Simulation summary

formula & system & theory & remark & minimum Zn-Cu distance from the solute [Å] & minimum Zn-Ti distance from the solute [Å] & Hirshfeld-partitioned magnetic moment of solute Zn [Bohr magnetons] & Zn solute Voronoi volume [Å³] \\
\hline
zinc at the coincidence-lattice interface of copper (111) with the titanium-terminated (111) face of TiN & energetically preferred site, 0.66 nm² of interface per solute atom, 4:3 surface cells matched at 30°, mismatch strain of -2.4% and -2.4% taken up by TiN & r2SCAN & an idealized interface, with no sites tried inside the TiN & 2.41 & 2.79 & 0.00 & 12.5 \\